Simulation summary

Within r²SCAN, PuAm$_6$O$_{12}$ in R$\bar{3}$ is found to have a formation energy of -3.27 eV/atom.
TaNiRh in P6$_3$/mmc was studied in r²SCAN, where its worst-axis ρ$_{0λ}$ equals 35.3 ×10⁻¹⁶ Ω m².
Within r2SCAN+rVV10, Cu$_3$NbTe$_3$Se in R3m is found to have a m$_e$* (DOS) of 2.3 m_0, an electron effective density of states (Nc) at 300 K of 8.8e+19 cm⁻³, an E$_{CB2}$ − E$_{CB1}$ of 0.43 eV, an effective mass of holes of 0.46 m_0, a density-of-states mass m$_d$* for holes of 0.45 m_0 and a 300 K effective density of valence-band states N$_V$ of 7.5e+18 cm⁻³.
ordered LiIn$_{0.5}$Al$_{0.5}$Te$_2$ in I$\bar{4}$ was studied in r2SCAN+rVV10, where its distance between the nearest aluminum and tellurium atoms equals 2.62 Å, its distance between the nearest lithium and tellurium atoms equals 2.73 Å and its distance between the nearest indium and tellurium atoms equals 2.80 Å.
Within r2SCAN+rVV10, V$_2$Se$_3$ in C2/m is found to have an in-plane electron mass of 1.3 m_0, a m$_e$* (DOS) of 2.8 m_0, an electron effective density of states (Nc) at 300 K of 1.2e+20 cm⁻³, a gap to the next-higher conduction band in the same spin channel of 0.10 eV, an effective mass of holes of 2.9 m_0 and an in-plane effective mass of holes of 2.6 m_0.
Within r2SCAN+rVV10, Rb3Ho2TmTe6 in C2/m is found to have a m$_e$* (DOS) of 1.3 m_0, an electron effective density of states (Nc) at 300 K of 3.8e+19 cm⁻³, an E$_{CB2}$ − E$_{CB1}$ of 0.24 eV, an effective mass of holes of 0.52 m_0, a density-of-states mass m$_d$* for holes of 1.1 m_0 and a 300 K effective density of valence-band states N$_V$ of 2.7e+19 cm⁻³.
CrSe$_3$ in P2$_1$/c was studied in HSE, where its calculated E$_g$ (direct) equals 1.71 eV.
La3RuPd in P-1 was studied in r²SCAN, where its C45 equals -2.7 GPa, its C46 equals -2.3 GPa and its C56 equals 0.3 GPa.
Y2MgAu4Al3 in P-4m2 was studied in r²SCAN, where its V/N equals 20.0 Å³/atom.
BaAg2Ga in P63/mmc was studied in r²SCAN, where its C11 equals 87.5 GPa, its C12 equals 38.1 GPa, its C13 equals 21.8 GPa, its C33 equals 68.9 GPa and its C44 equals 10.0 GPa.
Y$_2$VNi$_9$ in P4/mmm was studied in r²SCAN, where its unscreened plasma frequency equals 2.69 eV, its rms band velocity at the Fermi level equals 3.44 ×10⁵ m/s, its resistivity–mean free path product (ρλ) equals 27.9 ×10⁻¹⁶ Ω m², its ω$_p$,min equals 2.44 eV, its plasma frequency along the direction where it is highest equals 2.81 eV and its product of bulk resistivity and mean free path (ρ$_{0λ}$) along the optimal axis equals 24.7 ×10⁻¹⁶ Ω m².
Hf$_2$Rh$_2$Al in Immm was studied in r²SCAN, where its position of the reflectivity dip equals 490 nm and its minimum reflectance of the dip equals 39 %.